Simulation summary

formula, space group, system, functional, remark, magnetic moment [μB per atom]
tetragonal Fe2B, I4/mcm, "(100) surface, 5.0 Å thick film", r2SCAN, -, 1.7
CoPtCu4Al, Pm, -, LDA, -, 0.2
tetragonal TaTiMn4Al2, P4/mmm, -, LDA, -, 0.6
PrNiON, Pmmm, -, r2SCAN, -, 0.4
trigonal CsMnInCl6, P312, "(11-20) surface, 6.5 Å thick film", r2SCAN+rVV10, -, 0.6
Cr2GaC, R-3m, -, TM, -, 0.4
monoclinic FePd8Cu2, C2/m, -, r2SCAN, -, 0.5
rhombohedral Fe4CoAl2, R-3m, "(0001) surface, 5.8 Å thick film", LDA, -, 1.2
monoclinic MoTlOCl4, C2, -, rVV10, -, 0.1
CrWCN, P3m1, "(11-20) surface, 4.2 Å film", PBEsol, -, 0.1
Fe5Sn, P2/m, -, r2SCAN, -, 2.1
rhombohedral PdRuF6, R-3, "(10-10) surface, 4.3 Å thick film", r2SCAN, -, 0.2
tetragonal La2Pt3MnSi4, P-4m2, -, PBEsol, -, 0.3
hexagonal LaCo2, P6/mmm, "(11-20) surface, 7.8 Å thick film", PBEsol, -, 0.6
tetragonal Pr2NBi, P4/nmm, "(100) surface, 4.6 Å thick film", PBEsol, -, 1.0
beta-RbCrCl3, -, "(100) surface, 12.0 Å thick film", AM05, not the ground state, 0.8